Computed values

r²SCAN run on YPt7P2 (I4/mmm) finished: CIELAB lightness L* = 78, a* = 2, b* (CIELAB color) = 1, metric chroma C*_ab = 2
r²SCAN run on InGaSn4 (Immm) finished: CIELAB lightness L* = 94, a* = 0.00, b* (CIELAB color) = -1, metric chroma C*_ab = 1
r²SCAN run on Sc3Ni2Si3 (Cmcm) finished: CIELAB lightness L* = 74, a* = 0.00, b* (CIELAB color) = 5, metric chroma C*_ab = 5
r²SCAN run on Ni2Ge (P21/m) finished: CIELAB lightness L* = 80, a* = 0.00, b* (CIELAB color) = 7, metric chroma C*_ab = 7